{"compound": "the reaction Ir(hfac)* + O* → Ir* + CF3C(O)2CHC(CF3)O* on Ir(211)", "system": "hfac: hexafluoroacetylacetonate", "method": "harmonic transition-state theory on optB88-vdW//rev-vdW-DF2", "remark": "the same calculation in rev-vdW-DF2 missed its lab check on barriers; the barrier may be too low, as DFT didn't follow the whole path; a much lower path may exist", "log₁₀(k1/s⁻¹), forward step, per site with θ = 1 for each adsorbed reactant, T = 200 °C": -8.7, "log₁₀(k1/s⁻¹), forward step, per site with θ = 1 for each adsorbed reactant, T = 300 °C": -5.0, "log₁₀(k1/s⁻¹), forward step, per site with θ = 1 for each adsorbed reactant, T = 400 °C": -2.5, "log10(k_rev/s⁻¹) at 300 °C, per site at unit coverages": 4.5}
{"compound": "reaction dmap* → CH3N(CH3)CH2C(CH3)O* + H* on Al-terminated θ-CuAl2(001)", "system": "dmap: 1-dimethylamino-2-propoxide", "method": "harmonic transition-state theory on rev-vdW-DF2", "remark": "this method missed its lab check on barriers; the saddle has no imaginary mode on a rigid slab", "base-10 logarithm of the forward reaction rate constant in s⁻¹ at 200 °C": -4.1, "base-10 logarithm of the forward reaction rate constant in s⁻¹ at 300 °C": -1.1, "base-10 logarithm of the forward reaction rate constant in s⁻¹ at 400 °C": 1.0, "log10(k_rev/s⁻¹) at 300 °C, per site at unit coverages": 0.7}
{"compound": "reaction AlH(Me-amd)* → Al(Me-amd)* + H* on Ru(0001)", "system": "Me-amd: N,N'-dimethylacetamidinate", "method": "harmonic transition-state theory on optB88-vdW//rev-vdW-DF2", "remark": "the same calculation in rev-vdW-DF2 missed its lab check on barriers", "base-10 logarithm of the forward reaction rate constant in s⁻¹ at 200 °C": 10.0, "base-10 logarithm of the forward reaction rate constant in s⁻¹ at 300 °C": 9.9, "base-10 logarithm of the forward reaction rate constant in s⁻¹ at 400 °C": 9.9}
{"compound": "elementary step cyclo[CH(SiI3)CHCHCHCH]_ads → cyclo[CH(SiI2)CHCHCHCH]_ads + I_ads at the Si-terminated CoSi2(111) surface", "method": "harmonic transition-state theory on rev-vdW-DF2", "remark": "this method missed its lab check on barriers", "base-10 logarithm of the forward reaction rate constant in s⁻¹ at 200 °C": 6.5, "base-10 logarithm of the forward reaction rate constant in s⁻¹ at 300 °C": 7.8, "base-10 logarithm of the forward reaction rate constant in s⁻¹ at 400 °C": 8.7, "log10(k_rev/s⁻¹) at 300 °C, per site at unit coverages": -2.4, "log10 of the fraction of gas-phase collisions with the surface that lead to reaction at 300 °C": -2.5}
{"compound": "surface step MoCl5* + SiCl3* → MoCl4* + SiCl4* on the silicon-terminated (112) face of tetragonal MoSi2", "method": "harmonic transition-state theory on RPBE//rev-vdW-DF2", "remark": "a lower path, on which other bonds change too, may exist; further bonds break past the saddle", "log₁₀(k1/s⁻¹), forward step, per site with θ = 1 for each adsorbed reactant, T = 200 °C": -6.1, "log₁₀(k1/s⁻¹), forward step, per site with θ = 1 for each adsorbed reactant, T = 300 °C": -2.8, "log₁₀(k1/s⁻¹), forward step, per site with θ = 1 for each adsorbed reactant, T = 400 °C": -0.5, "log10(k_rev/s⁻¹) at 300 °C, per site at unit coverages": 1.8}
{"compound": "N2H4(ads) → 2 NH2(ads) on Mo(111)", "method": "harmonic transition-state theory on r2SCAN+rVV10//rev-vdW-DF2", "remark": "the same calculation in rev-vdW-DF2 missed its lab check on barriers", "base-10 logarithm of the forward reaction rate constant in s⁻¹ at 200 °C": 10.4, "base-10 logarithm of the forward reaction rate constant in s⁻¹ at 300 °C": 11.0, "base-10 logarithm of the forward reaction rate constant in s⁻¹ at 400 °C": 11.3, "log10(k_rev/s⁻¹) at 300 °C, per site at unit coverages": -17.5, "log10 of the fraction of gas-phase collisions with the surface that lead to reaction at 300 °C": 0.0}
{"compound": "surface reaction Ta(NH3)Cl3(a) → Ta(NH3)Cl2(a) + Cl(a) on the N termination of ε-TaN(10-11)", "method": "harmonic transition-state theory on rev-vdW-DF2", "remark": "this method missed its lab check on barriers", "base-10 logarithm of the forward reaction rate constant in s⁻¹ at 200 °C": 9.8, "base-10 logarithm of the forward reaction rate constant in s⁻¹ at 300 °C": 10.2, "base-10 logarithm of the forward reaction rate constant in s⁻¹ at 400 °C": 10.5, "log10(k_rev/s⁻¹) at 300 °C, per site at unit coverages": 5.8}
{"compound": "RuSi(110) (CsCl type, Ru/Si-terminated): cyclo[C(CHCH2)CHCHCHCH]* → cyclo[C(CCH2)CHCHCHCH]* + H*", "method": "harmonic transition-state theory on RPBE//rev-vdW-DF2", "remark": "the barrier may be too low, as DFT didn't follow the whole path", "base-10 logarithm of the forward reaction rate constant in s⁻¹ at 200 °C": -0.8, "base-10 logarithm of the forward reaction rate constant in s⁻¹ at 300 °C": 1.6, "base-10 logarithm of the forward reaction rate constant in s⁻¹ at 400 °C": 3.4, "log10(k_rev/s⁻¹) at 300 °C, per site at unit coverages": 7.1}